Computed values

Compound & Space group & System & Functional & Energy relative to the unstrained cell [meV/atom] & Mean in-plane stress, positive in tension [GPa] \\
\hline
LaCuO$_{2}$ & No. 194 & -0.5% biaxial strain parallel to (0001) & r²SCAN & 0.569 & -0.873 \\